aqueous-phase reaction between HF and Sn(OH)$_2$(CH$_3$)(OSn(OH)$_3$) producing Sn(OH)$_3$(CH$_3$) and SnF(OH)$_3$, undissociated species, c = 1 mol/L, pure H2O as implicit solvent only
functional: DLPNO-CCSD(T)/CBS//B3LYP-D4 plus ωB97M-V/SMD solvation
remark: checked against only a few measurements; the continuum hydrates HF too weakly
reaction Gibbs energy Δ$_r$G at 25 °C: -22.8 kJ/mol